Calculated properties

Sr₂BiNbO₆ (strontium bismuth niobium oxide) in P4/mmm by LDA → DOS near E_F (about ±0.2 eV) 0.129 states/eV per atom
Hf₃VO₈ (hafnium vanadium oxide) in Pmmm by GGA-PBE (remark: doubtful: it includes the strain energy of another functional's geometry) → formation energy from the elements -3.17 eV per atom
InGaPAs in Pm by optB88-vdW (remark: doubtful: the gap is so narrow that the bands may be crossed or inverted) → theoretical band-gap energy 0.04 eV
AlB₃N₄ in Imm2 by GFN1-xTB (tight binding) (remark: doubtful: it relaxed to a cell whose proportions differ from the given one's by over 8%) → cell volume per atom 11.6 Å³ per atom
MnFePtNi intermetallic in Cmmm by MACE-MPA-0 (machine-learned potential) → formation energy from the elements -0.10 eV per atom
ZrSiC₂ in P3m1, biaxially strained by -1% in the (0001) plane by GGA-PBE → cell volume per atom 13.3 Å³ per atom
body-centered cubic Pt by r²SCAN (remark: doubtful: it includes the strain energy of another functional's geometry) → total energy with respect to the face-centered cubic phase 87.13 meV/atom
BiMn₂SbO₆ in R3 by GGA-PBEsol → magnetic moment 0.80 μB/atom